{"compound": "InGaZnO4", "space_group": "#10", "system": "substitutional vanadium on the gallium site, Ga and Zn ordered in rows, charge +1, spin 1/2, about Cs symmetry, nucleus: V with 5 O at 1.71 to 2.12 Å, part of the defect and with the most spin", "method": "r2SCAN on HSE06 geometries", "remark": "not checked against measurements", "⁵¹V quadrupolar coupling constant [MHz]": -7.19}
{"compound": "c-Si", "system": "vanadium at a substitutional site, charge -1, spin 1, about Td symmetry, nucleus: V with 4 Si at 2.44 to 2.45 Å, part of the defect and with the most spin", "method": "DFT-HSE06", "remark": "not checked against measurements", "⁵¹V quadrupolar coupling constant [MHz]": 0.00}